First-principles data

Al4N3P [Cm]
functional: r²SCAN
remark: doubtful: the result may have an error that comes from the set-up or the analysis
mean distance from the Al site to its first shell of neighbours: 1.971 Å